Conduction electrons in Pb2CdUO6 (P2_1/c, monoclinic) was studied in r2SCAN with spin–orbit coupling (remark: The undoped crystal's own electrons and holes change the coefficient by 10 μV/K or more up to 10¹⁸ per cm³ at 900 K, and the second set's often at heavier doping and lower temperature too. Those values hang on the gap, and on giving electrons and holes the same relaxation time. r2SCAN usually makes a gap too narrow. HSE06 gives these bands a gap of 2.98 eV; The electrons are so heavy that they may hop rather than move in bands, which the calculation assumes), where its S (300 K, doping 1e+18 cm⁻³) equals -795 uV/K, its S (300 K, doping 1e+19 cm⁻³) equals -597 uV/K, its S (300 K, doping 1e+20 cm⁻³) equals -398 uV/K and its S (300 K, doping 1e+21 cm⁻³) equals -199 uV/K.
Within r2SCAN with spin–orbit coupling, electrons in Ba3Sc2S6 (I4/mmm) is found to have a S (300 K, doping 1e+18 cm⁻³) of -522 uV/K, a S (300 K, doping 1e+19 cm⁻³) of -324 uV/K, a S (300 K, doping 1e+20 cm⁻³) of -129 uV/K and a S (300 K, doping 1e+21 cm⁻³) of -25 uV/K.
P-type conduction in LiBa2ReN4 (P2_1/m, monoclinic) was studied in HSE06 with spin–orbit coupling, where its S (300 K, doping 1e+18 cm⁻³) equals 718 uV/K, its S (300 K, doping 1e+19 cm⁻³) equals 520 uV/K, its S (300 K, doping 1e+20 cm⁻³) equals 322 uV/K and its S (300 K, doping 1e+21 cm⁻³) equals 128 uV/K.
Conduction electrons in MgBeSn2P4 (I-4, tetragonal) was studied in r2SCAN with spin–orbit coupling, where its S (300 K, doping 1e+18 cm⁻³) equals -422 uV/K, its S (300 K, doping 1e+19 cm⁻³) equals -238 uV/K, its S (300 K, doping 1e+20 cm⁻³) equals -119 uV/K and its S (300 K, doping 1e+21 cm⁻³) equals -57 uV/K.
Within HSE06 with spin–orbit coupling, conduction electrons in SnS (Cmc2_1, orthorhombic) is found to have a S (300 K, doping 1e+18 cm⁻³) of -379 uV/K, a S (300 K, doping 1e+19 cm⁻³) of -194 uV/K, a S (300 K, doping 1e+20 cm⁻³) of -85 uV/K and a S (300 K, doping 1e+21 cm⁻³) of -42 uV/K.
Within HSE06 with spin–orbit coupling, conduction electrons in TeSeO4 (Cc, monoclinic) is found to have a S (300 K, doping 1e+18 cm⁻³) of -592 uV/K, a S (300 K, doping 1e+19 cm⁻³) of -394 uV/K, a S (300 K, doping 1e+20 cm⁻³) of -200 uV/K and a S (300 K, doping 1e+21 cm⁻³) of -47 uV/K.
Electrons in AgBi2Se3Cl (P21/m) was studied in r2SCAN with spin–orbit coupling (remark: The undoped crystal's own electrons and holes change the coefficient by 10 μV/K or more up to 10¹⁸ per cm³ at 600 K and up to 10¹⁹ at 900 K, and the second set's often at heavier doping and lower temperature too. Those values, of which some even have their sign reversed, hang on the gap, and on giving electrons and holes the same relaxation time. r2SCAN usually makes a gap too narrow. HSE06 gives these bands a gap of 0.81 eV), where its S (300 K, doping 1e+18 cm⁻³) equals -394 uV/K, its S (300 K, doping 1e+19 cm⁻³) equals -209 uV/K, its S (300 K, doping 1e+20 cm⁻³) equals -106 uV/K and its S (300 K, doping 1e+21 cm⁻³) equals -23 uV/K.
Within r2SCAN with spin–orbit coupling, conduction electrons in ZnAuF5 (P-1, triclinic) is found to have a S (300 K, doping 1e+18 cm⁻³) of -692 uV/K, a S (300 K, doping 1e+19 cm⁻³) of -494 uV/K, a S (300 K, doping 1e+20 cm⁻³) of -299 uV/K and a S (300 K, doping 1e+21 cm⁻³) of -127 uV/K.
Holes in InB3O6 (C2) was studied in r2SCAN with spin–orbit coupling, where its S (300 K, doping 1e+18 cm⁻³) equals 635 uV/K, its S (300 K, doping 1e+19 cm⁻³) equals 437 uV/K, its S (300 K, doping 1e+20 cm⁻³) equals 245 uV/K and its S (300 K, doping 1e+21 cm⁻³) equals 87 uV/K.
Within HSE06, conduction electrons in Sm4N2S3 (C2/m, monoclinic) is found to have a S (300 K, doping 1e+18 cm⁻³) of -574 uV/K, a S (300 K, doping 1e+19 cm⁻³) of -376 uV/K, a S (300 K, doping 1e+20 cm⁻³) of -184 uV/K and a S (300 K, doping 1e+21 cm⁻³) of -28 uV/K.
Within HSE06 with spin–orbit coupling, electrons in SrSi7N10 (Pc) is found to have a S (300 K, doping 1e+18 cm⁻³) of -397 uV/K, a S (300 K, doping 1e+19 cm⁻³) of -207 uV/K, a S (300 K, doping 1e+20 cm⁻³) of -65 uV/K and a S (300 K, doping 1e+21 cm⁻³) of -28 uV/K.
Within HSE06 with spin–orbit coupling, p-type conduction in YInO3 (R-3c, rhombohedral) is found to have a S (300 K, doping 1e+18 cm⁻³) of 713 uV/K, a S (300 K, doping 1e+19 cm⁻³) of 515 uV/K, a S (300 K, doping 1e+20 cm⁻³) of 319 uV/K and a S (300 K, doping 1e+21 cm⁻³) of 136 uV/K.